Simulation summary

[r2SCAN+rVV10] ordered Hf1.5Zr1.5O5Se (Pc): magnetic moment per atom = 0.00 Bohr magnetons per atom
[r²SCAN] SrY4Si3O13 (P1): magnetic moment per atom = 0.00 Bohr magnetons per atom
[r2SCAN+rVV10] LiCoP (P-62m): magnetic moment per atom = 0.00 Bohr magnetons per atom
[HSE06] Ba2GaSbO6 (Fm-3m): magnetic moment per atom = 0.00 Bohr magnetons per atom
[HSE06] CsTlMgSnO4 (P4/nmm): magnetic moment per atom = 0.00 Bohr magnetons per atom
[r²SCAN] Y3RhSn2 (Pnma) (remark: the magnetic order is undecided): magnetic moment per atom = 0.05 Bohr magnetons per atom
[r²SCAN] ThCoGeN (P4/nmm): magnetic moment per atom = 0.00 Bohr magnetons per atom
[r²SCAN] ZrZnAl22As24 (P3m1): magnetic moment per atom = 0.00 Bohr magnetons per atom